At the HSE06 on r2SCAN geometries level, an O atom (bonded to 1 In and 2 Ga at 1.83 to 2.24 Å) in amorphous InGaZnO4 (defect-free, quenched sample 8) (remark: such values missed their lab check; a learned potential made the glass) shows a quadrupole coupling C_Q of ¹⁷O of 4.85 MHz.